When Ca5LaAg4Ga2 in Cmmm (close pair) is calculated with r2SCAN, the shortest distance between the two La atoms is 3.657 Å.
We ran r2SCAN on La2Ti13Se12 in C2/m (two solute atoms far from each other) and found that its shortest distance between the two La atoms is 5.422 Å.